PBE0-D3(BJ)//ωB97X-D3(BJ) gives the gas-phase dissociative ionization e⁻ + GeMe3(NMe2) → GeMe3 + NMe2⁺ (rearranged) + 2 e⁻ (remark: not checked against measurements) a thermochemical threshold Eth(0 K) of 8.97 eV.
r2SCAN-D4//ωB97X-D3(BJ) gives the gas-phase ion-pair formation e⁻ + P(NEt2)2(OH) → P(NEt2)(OH)⁻ + NEt2⁺ (rearranged) + e⁻ (remark: not checked against measurements) a thermochemical threshold Eth(0 K) of 7.52 eV.
CCSD(T)//ωB97X-D3(BJ) predicts that the gas-phase dissociative ionization e⁻ + Al(MeCp)Me2 → Al(MeCp)Me + CH3⁺ + 2 e⁻ (remark: not checked against measurements) has a thermochemical threshold Eth(0 K) of 13.10 eV.
r2SCAN-D4//ωB97X-D3(BJ) gives the gas-phase dissociative electron attachment e⁻ + MnCp(CO)2(NCMe) → MnCp(CO)(NCMe)⁻ (rearranged) + CO (NCMe: acetonitrile) (remark: not checked against measurements; the double hybrid and the other functionals disagree; a ground state's spin is unsure) a thermochemical threshold Eth(0 K) of 1.01 eV.
CCSD(T)//ωB97X-D3(BJ) gives the electron-induced breakup of a free TiCl₃(NSi₂H₆) molecule into structurally rearranged TiCl₂(NSi₂H₆)⁺, a neutral chlorine atom and 2 outgoing electrons (remark: not checked against measurements; some of this molecule's thresholds have a large triples correction) a thermochemical threshold Eth(0 K) of 11.39 eV.
CCSD(T)//ωB97X-D3(BJ) gives the gas-phase dissociative electron attachment e⁻ + GaMe2(NEtMe) → GaMe2⁻ + NEtMe (remark: not checked against measurements) a thermochemical threshold Eth(0 K) of 2.51 eV.
PBE0-D3(BJ)//ωB97X-D3(BJ) gives the gas-phase ion-pair formation e⁻ + NbF5(SMe2) → NbF4(SMe2)⁺ + F⁻ + e⁻ (remark: not checked against measurements) a thermochemical threshold Eth(0 K) of 9.00 eV.
ωB97M-V//ωB97X-D3(BJ) predicts that the gas-phase dissociative electron attachment e⁻ + Co(CO)(NO)(PMe3) → Co(CO)(PMe3) + NO⁻ (remark: not checked against measurements; spin-contaminated) has a thermochemical threshold Eth(0 K) of 1.63 eV.